According to r2SCAN, Sc2OsIr in Fm-3m, no. 225 has a G of 86 GPa and an elastic modulus of 222 GPa.
According to Eliashberg theory (on r2SCAN's linear response, with PBEsol's spin-orbit correction), HfMoN in P4/nmm, no. 129 has a Sommerfeld constant from r2SCAN with any spin-orbit coupling correction included of 3.25 mJ/(mol K²), a r2SCAN superconducting critical temperature from the anisotropic Eliashberg equations with any spin–orbit coupling (SOC) correction applied of 0.4 K, an electron-phonon coupling parameter λel-ph of 0.369, a Tc (iso. Eliashberg, r2SCAN, incl. any SOC correction) of 0.2 K, a clean-limit London penetration depth (r2SCAN, with any spin-orbit correction) of 46 nm and an intrinsic coherence length ξ0 (r²SCAN, SOC-corrected where applicable) of 2567 nm.
At the r2SCAN level, Mn2Ga3 in P-3m1 shows a formation enthalpy of -0.1 eV atom⁻¹.
At the HSE06 level, Sn2SeS in P21/m shows a calculated bandgap of 0.9 eV.
At the Boltzmann equation in r2SCAN+U level, Na4Fe(As3O9)2·4H2O in P-1, no. 2 shows a mean relative phonon linewidth at 300 K (r2SCAN+U) of 26.1 %.
In the lab, HfO2 (P21/c) shows a formation enthalpy of -1144.7 kJ/mol (monoclinic, 298 K). At the PBE0 level, monoclinic HfO2 shows a formation enthalpy of -3.7 eV atom⁻¹.
At the r2SCAN+D4 level, Bi4GeS4 in P-3m1, no. 164 shows a light transmittance τv of a layer of thickness 10 nm under daylight illumination of 22 %, a width of the energy window where the principal components of Re ε differ in sign of 0.00 eV, a metric chroma (C*) of 5, a CIELAB lightness of 75, an a* of -3 and a b* component in CIE L*a*b* color space of -4.
According to PBEsol, Zr4Co2In5 in P2/m, no. 10 has a formation enthalpy of -0.4 eV atom⁻¹.
At the r2SCAN+rVV10 level, a (001) slab of CuZnAuSiTe4 in I-4, no. 82 (remark: may be polar) shows a surface formation energy of 0.5 J m-2.
According to r2SCAN, Pr6Ni2N in C2/m, no. 12 has a formation enthalpy of -0.4 eV atom⁻¹.
At the r2SCAN level, TlNbB2O6 in Pna21, no. 33 shows a crystal density of 5.03 g/cm3, a decomposition energy (negative if stable) of -4 meV/atom and a cohesive energy of 6.27 eV atom⁻¹.
According to r2SCAN+rVV10, a (10-1) slab of Pr3GaTe2 in C2/m, no. 12 has a work function φ of 3.5 eV.
According to r2SCAN, LaAlGe2 in P-3m1 has a compression modulus of 71 GPa.
According to DD-r2SCANH, orthorhombic CaTiO3 has a minimum direct energy gap less the fundamental gap with the dielectric-dependent hybrid DD-r²SCANH of 0.00 eV.
According to r2SCAN, Zr2Hg in I4/mmm, no. 139 has a volume per atom of 22 Å3/atom.
At the r2SCAN+rVV10 level, YB in R-3m, no. 166 shows a compression modulus of 84 GPa.
According to HSE06 with spin-orbit coupling where it matters, at 300 K, Ag2CdGeTe3Se in Cm, no. 8 has a density of states effective mass of holes calculated with the HSE06 hybrid functional of 0.35 m0 and a HSE06 electron DOS mass of 0.09 m0.
According to r2SCAN, Y8ThN6 in R-3 has a formation enthalpy of -1.5 eV atom⁻¹.
At the r2SCAN with independent particles and HSEsol's gap, where absorption reaches 1 per μm level, InSbTe3 in R3m, no. 160 (gap: own, wavelength: 589, thickness: 500) (remark: by direct transitions alone, 0.73 eV above the indirect gap) shows an E(α = 1 μm⁻¹) of 0.96 eV.
According to r2SCAN+U with the gap of HSE06, with independent particles, YCrO3 in Pnma has an extinction coefficient k of the film at 193 nm of 0.61 and a thin-film refractive index (n) at λ = 193 nm of 2.62.
According to r2SCAN, a (061) slab of NdMg4Ga2 in Cmmm, no. 65 has a work function φ of 3.5 eV.
At the r2SCAN, from the Fermi surface level, Li6TlIn3 in P21/m shows a directionally averaged Drude plasma energy of 4.59 eV.
At the r2SCAN+rVV10 level, Mo2O3 in R-3c, no. 167 shows a volume per atom of 10 Å3/atom.
At the Meep, on r2SCAN level, V2BC in Cmcm, no. 63 shows a dense-line contrast of the mask of 93.6 % and a mask's best-focus shift between two pitches of 6.5 nm.